PBE0-D3(BJ) on r²SCAN+rVV10 geometries run on hydrogenated amorphous carbon (a-C:H) with 36% H (modelled as C96H54), one Ar atom, at one cell's bottleneck, centred 1.46 Å from the nearest atom of the undisturbed glass, closest contact Ar to H 1.93 Å (remark: not checked against measurements; the glass is a bond-switching model) finished: activation energy for permeation, from the gas phase to the top of the easiest path through the glass = 2.96 eV, E_a for diffusion (highest transition state on the easiest route through the glass vs. the most stable site) = 3.19 eV
r2SCAN meta-GGA run on Cu in Fm-3m, Al migration by the vacancy mechanism, path: the lowest for long-range travel, on Cu's site, paired with a vacancy of Cu finished: migration barrier = 0.76 eV
harmonic transition-state theory on rev-vdW-DF2 run on C2H4_ad → CH2CH_ad + H_ad on TiSi2(021) (C49 phase, Si termination, axes b > c > a) (remark: this method missed its lab check on barriers) finished: 200 °C forward rate constant, log10(k/s⁻¹) = 5.7, 300 °C forward rate constant, log10(k/s⁻¹) = 6.9, 400 °C forward rate constant, log10(k/s⁻¹) = 7.8, log10 k_b (s⁻¹ per site, unit coverages) at 300 °C = 5.6, log₁₀ of the surface reaction probability per collision from the gas phase at 300 °C = -0.3
ωB97M-V//ωB97X-D3(BJ) run on gaseous ZrCl(NH2)2, name: diamidochlorozirconium (remark: not checked against measurements) finished: vertical ionisation energy (VIE) = 6.52 eV, first adiabatic ionization energy = 6.42 eV, vertical electron affinity (VEA) = 0.30 eV, EA_adiab = 0.47 eV, anion vertical detachment energy = 0.57 eV